crystal & system & theory & remark & pKa at 25 °C \\
\hline
acid–base equilibrium [Ce(H$_2$O)$_8$]³⁺ ⇌ H⁺ + [Ce(OH)(H$_2$O)$_7$]²⁺ in aqueous medium & - & LC-ωPBE-D3(BJ)/SMD//B3LYP-D4 with no outer waters and a literature proton hydration energy & the same calculation in ωB97M-V/SMD missed its lab check; the method's mean absolute error on like measurements is 4.1 log units & 9.7 \\
the aqueous equilibrium HS2O3⁻ ⇌ S2O3²⁻ + H⁺ & ligand, in any protonation state: thiosulfate & LC-ωPBE-D3(BJ)/SMD//B3LYP-D4 with no outer waters and a literature proton hydration energy & the same calculation in ωB97M-V/SMD missed its lab check; the method's mean absolute error on like measurements is 3.8 log units & 10.7 \\